DFT results

r2SCAN+D3(BJ) run on CSiO4 [P-6m2] finished: m_e* = 0.69 mₑ
DFT-PBEsol run on Au8O3S [No. 111], +1.6% biaxial (001) strain at constant perpendicular cell length finished: m_e* = 0.58 mₑ
DFT-PBEsol run on MgZn4O5 [I-4], +2% biaxial strain in the (001) plane finished: m_e* = 0.19 mₑ
DFT-r2SCAN run on Ge2N2O [Cmc21], -1.5% uniaxial strain along [001] finished: m_e* = 0.32 mₑ
DFT-PBEsol run on GeSiO4 [P-6m2], at 4 GPa finished: m_e* = 0.53 mₑ
DFT-PBEsol run on ScInN2 [P4/mmm] finished: m_e* = 0.11 mₑ
DFT-PBE run on Sn2SiGe7C10 [No. 5], +0.75% shear, axes [100] and [001] finished: m_e* = 0.35 mₑ
DFT-PBE run on Ti2SrBaO6 [No. 123] finished: m_e* = 0.58 mₑ